{"formula": "L12 Ni3Fe", "sg": "Pm-3m", "case": "Ge substituting for Ni, 1 in 24", "xc": "WC", "remark": "doubtful", "total magnetic moment per cell [Bohr magnetons]": 37.77}